Simulation summary

[PBEsol] Ga2PAs (Cm), +3.6% biaxial strain in the (010) plane: energy relative to the unstrained cell = 26.07 meV/atom, mean in-plane stress, positive in tension = 5.242 GPa
[SevenNet-l3i5 (machine-learned potential)] Hf3Zr3Ti2O16 (C2), +1% biaxial strain in the (010) plane, other dimensions held: energy relative to the unstrained cell = 2.700 meV/atom, mean in-plane stress, positive in tension = 3.657 GPa